BaUSi2O8 (Cmcm), (010) surface, ending in O over Ba, from the bulk band edges
functional: HSE06
conduction band minimum below the vacuum level: 3.12 eV